{"formula": "TiGeN2O", "sg": "Cc", "xc": "PBEsol", "total (electronic + ionic) dielectric constant": 9}
{"formula": "Cs2ZrCl4Br2", "sg": "C2/m", "xc": "PBEsol", "total (electronic + ionic) dielectric constant": 9}
{"formula": "O2Si", "sg": "Ibam", "case": "uniaxial strain ∥ [100]: -3.6%", "experiment": "unstrained O2Si (phase not stated): static permittivity = 3.9", "xc": "PBEsol", "total (electronic + ionic) dielectric constant": 5}
{"formula": "H4KMgRb", "sg": "I4mm", "case": "under 10 GPa", "xc": "PBEsol+D4", "total (electronic + ionic) dielectric constant": 6}
{"formula": "FrNa2AsS4", "sg": "I-42m", "xc": "r²SCAN+D3(BJ)", "total (electronic + ionic) dielectric constant": 7}
{"formula": "HMgPRa", "sg": "P3m1", "case": "(0001) biaxial strain, ε = +1%", "xc": "r²SCAN+D3(BJ)", "total (electronic + ionic) dielectric constant": 14}
{"formula": "rock salt AlN", "case": "(001) biaxial strain, ε = -3.6%", "experiment": "unstrained AlN (wurtzite, P63mc): static permittivity = 9.14 (average)", "xc": "r2SCAN", "total (electronic + ionic) dielectric constant": 21}
{"formula": "GaPSSe3", "sg": "P1", "xc": "PBEsol", "total (electronic + ionic) dielectric constant": 11}
{"formula": "Cs2F6RbSc", "sg": "Fm-3m", "case": "in the unit cell of Cs2RbAlF6", "xc": "PBEsol", "total (electronic + ionic) dielectric constant": 10}
{"formula": "F2Sr2Te2Zn", "sg": "P-4m2", "case": "(100) biaxial strain, ε = +1.2%", "xc": "PBEsol", "total (electronic + ionic) dielectric constant": 13}
{"formula": "K4PbSe2SnTe2", "sg": "Pm", "xc": "PBEsol", "remark": "doubtful", "total (electronic + ionic) dielectric constant": 11}
{"formula": "monoclinic O3Y2", "sg": "C2/m", "experiment": "O3Y2 (Ia-3): static permittivity = 15 (gate dielectric)", "xc": "PBEsol", "total (electronic + ionic) dielectric constant": 22}
{"formula": "Al2S3", "sg": "Cc", "xc": "PBEsol", "total (electronic + ionic) dielectric constant": 9}
{"formula": "BaScAgS2Se", "sg": "Cmcm", "xc": "PBEsol", "remark": "doubtful", "total (electronic + ionic) dielectric constant": 27}
{"formula": "TaNO", "sg": "C2/m", "case": "+2.4% biaxial strain in the (100) plane", "xc": "r2SCAN", "total (electronic + ionic) dielectric constant": 44}
{"formula": "Sc2SeS2", "sg": "Fdd2", "xc": "PBEsol", "remark": "doubtful", "total (electronic + ionic) dielectric constant": 23}